Computed values

TM run on BaPdAg2(10-10) slab [R-3m], 8.0 Å thick film finished: mean density of states in a window of roughly ±0.2 eV centred on EF = 0.363 states/eV per atom